Calculated properties

Within r2SCAN molecular dynamics, the recoil ejection of SiCl3 from the surface of hydrogen-terminated silicon (100)-(2×1) with singly capped dimer atoms, modified by adding 5.1 × 10¹⁴ cm⁻² of HCl (kick along the outward normal to the group SiCl3 as a whole, which has 1 Si-Si bond to the surface and whose Si lies 1.07 Å below the highest atom, 1.18 nm² cell at 0 K, one trajectory after a recoil of 4.402 eV) is found to have a maximum atomic displacement in the slab as the SiCl3 clears the surface of 0.86 angstrom.
the Ti + Cs system (two neutral atoms in free space) (lowest electronic state found, classical scattering by the repulsive part of the potential, by centre-of-mass energy) was studied in scalar-relativistic MP2 (remark: not checked against measurements; less sure, as one determinant describes the pair poorly), where its momentum-transfer cross section at 100 eV equals 4.88 Å², its momentum-transfer cross section at 300 eV equals 2.95 Å², its momentum-transfer cross section at 1000 eV equals 1.50 Å² and its momentum-transfer cross section at 3000 eV equals 0.766 Å².